* methylated amorphous SiO2 with 2.8 Si-CH3/nm² and 1.4 OH/nm² (model of SiOCH), reaction O-H* + HfCl4 → O-HfCl3* + HCl at a full inhibitor layer of butylphosphonic acid (bound by BuPO3H2 + OH* → PC4H10O3* + H2O; 0.7 per nm²), 1.45 nm² supercell, gas pressure 10 Pa: transition-state theory on HSE06-D3(BJ)//r2SCAN+rVV10 (remark: not checked against measurements; one patch of a glass that a learned potential made; the slab may have a lower form; with estimated vibrations) log10 of the rate constant of the reaction from the adsorbed state in s⁻¹ (250 °C) -4.7